r2SCAN ΔSCF energy and orbital transition dipole, with a fixed refractive index run on hBN with C on B(0,0) B(1,1) N(-1,-1) N(0,0) N(1,1) and O on N(-1,0) at (+1.7, +1.7)% strain finished: radiative lifetime = 1.92 ns
ΔSCF r2SCAN with transition dipole from the orbitals run on OV⁰ in 3C-SiC with cap Ge+Ge and back C at (−2, −2, −2)% strain finished: radiative lifetime = 22.9 ns